[r²SCAN] CSi3 in P2/m: avg. distance from C to its 4 NNs = 1.911 Å